DFT results

Within PBEsol, orthorhombic AlAs3Ga2 (Imm2, no. 44) (uniaxial strain ε = -1.6% along [010]) is found to have a computed energy gap of 0.81 eV.
Within HSEsol, tetragonal ordered Ba0.5Sr0.5Hf0.5Zr0.5O3 (P42/mmc, no. 131) is found to have a computed energy gap of 4.92 eV.
Within GFN1-xTB (tight binding), NbW3Se8 (Pmm2) (-1% uniaxial strain along [100]) is found to have a computed energy gap of 0.00 eV.
Within rev-vdW-DF2, Sn2Ge2SSe3 (Pm) (+1.6% biaxial strain in the (001) plane) (remark: doubtful: the k-points may have missed a band edge, or a crossing of bands) is found to have a computed energy gap of 0.64 eV.